According to harmonic transition-state theory on RPBE//rev-vdW-DF2, the surface reaction C6H6(ads) → cyclo[CCHCHCHCHCH](ads) + H(ads) on Ir(211) has a log10 of the forward rate constant in s⁻¹ (200 °C) of -1.7, a log10 of the forward rate constant in s⁻¹ (300 °C) of 0.9, a log10 of the forward rate constant in s⁻¹ (400 °C) of 2.8, a log10 of the backward rate constant in s⁻¹ (300 °C, per site at unit coverages) of 3.7 and a log10 of the reaction probability per collision from the gas (300 °C) of -7.2.
At the PBEsol on HSE06 geometries level, a nearest-neighbor Ti(In)–V(In) pair in bixbyite diindium trioxide (charge -1, spin 1/2, on the In site with 6 O at a mean 2.18 Å and the In site with 6 O at a mean 2.19 Å, about C1 symmetry) (remark: this charge is never the stable one) shows a net spin on all the In atoms of -0.02 electrons, a net spin on all the O atoms of 1.02 electrons and a net spin on all the Ti atoms of 0.00 electrons.